Pd$_{5}$Bi$_{2}$ (P-1) by r2SCAN -> lattice constant a 5.860 Å, lattice parameter b 6.800 Å, unit-cell edge length c 7.721 Å
FeIr$_{9}$Rh$_{2}$ (P4/mmm), copper-for-rhodium substitution (CuRh), 1 out of 8 by r2SCAN -> lattice constant a 3.825 Å, unit-cell edge length c 11.45 Å, mean distance between the dopant and its 12 nearest neighbours 2.709 Å, relative change in volume per atom -0.222 %